DFT results

- tetragonal MoTiC(100) slab (space group I-4m2), d_slab = 6.3 Å: DFT (PBEsol) workfunction 4.1 eV